Computed values

According to LC-ωPBE+SOC, MgPb4Te3SSe in Cm has a calculated band gap Eg of 4.16 eV. At the HSE06 level, FeIr7 in #225 (under 10 GPa) (remark: not the ground state) shows a calculated band gap Eg of 0.00 eV. At the HSE06 level, SnSi2 in I41/amd shows a calculated band gap Eg of 0.63 eV. At the HSE06 level, ordered CoNiAs0.25P0.75 in #107 (under 5 GPa) shows a calculated band gap Eg of 0.00 eV. According to HSEsol, ZnO (zinc(II) oxide) (strained +2.25% in shear between [0001] and [1-100]) has a calculated band gap Eg of 2.36 eV. In the lab, unstrained ZnO (P63mc) shows a band gap of 3.37 eV (300 K). According to GW (G₀W₀@r2SCAN), InAl2AsSb2 in #156 (in the InGa2AsSb2 lattice) has a calculated band gap Eg of 0.65 eV. At the HSE06 level, MgZn2S2Se in #119 (strained +1.5% in shear between [110] and [001]) shows a calculated band gap Eg of 3.15 eV. According to PBEsol, In2SnS in #122 (ε = +2.25% along [110], all other strain components zero) has a calculated band gap Eg of 0.00 eV. At the HSE06 level, Ta6Cd3Ag in #38 shows a calculated band gap Eg of 0.00 eV. According to QSGW, ordered Ca3Al1.5Ga0.5As4 in #1 has a calculated band gap Eg of 1.88 eV. At the HISS level, AgMg2GaO4 in I-42m shows a calculated band gap Eg of 3.33 eV. At the HSE06 level, KRb3Pd2H4 in Amm2 (-2.4% uniaxial strain along [010], other dimensions held) shows a calculated band gap Eg of 1.55 eV. At the WC level, MgHgS2 in R-3m shows a calculated band gap Eg of 1.52 eV. At the M06-HF level, CdSiN2 in #122 (under 8 GPa) shows a calculated band gap Eg of 9.77 eV. At the PBE0 level, ordered CdSe0.5S0.5 in #115 (2/2 SL) shows a calculated band gap Eg of 2.31 eV. At the AM05 level, ordered AgAlS0.5Te0.5Se in #5 (+0.5% equibiaxial strain in (001)) shows a calculated band gap Eg of 1.45 eV. At the DD-PBE0 level, Mg3Zn4Se7 in R3 shows a calculated band gap Eg of 3.07 eV. At the optB86b-vdW level, CaSn2Se3 in Immm shows a calculated band gap Eg of 0.50 eV. At the HSE06 level, double perovskite Cs2NaInBr6 shows a calculated band gap Eg of 3.11 eV. According to HSEsol, LuGaB2O6 in #148 has a calculated band gap Eg of 6.72 eV. According to HSE06, RbRuO3 in #166 has a calculated band gap Eg of 0.00 eV. According to PBEsol, HgPb2I3Cl in #8 has a calculated band gap Eg of 1.75 eV. According to HISS, BeZn2CdS4 in #111 has a calculated band gap Eg of 3.86 eV. At the r2SCAN+rVV10+SOC level, SbS2 in #12 ((001)-plane biaxial strain: +1%, cell clamped out of plane) shows a calculated band gap Eg of 0.97 eV.